formula & case & method & remark & ΔE$_B$(Hf 4f7/2) relative to the substrate line [eV] \\
\hline
bare, unpassivated ($\bar{1}$11) surface of the monoclinic polymorph of HfO$_2$ & surface Hf atom (bonded to 6 O, and to N of the adsorbate; 0.9 Å below the adsorbate-free surface's top heavy atom; one of 3 alike) beside the adsorbed product of the step Zr(NMe2)4 → Zr(NMe2)3* + NMe2*, coverage 0.76 per nm² & HSE06 ΔSCF on r2SCAN+rVV10 geometries & its lab check passed, but had no case like this; the product may have lower forms; less sure for a transition metal in a compound & -0.01 \\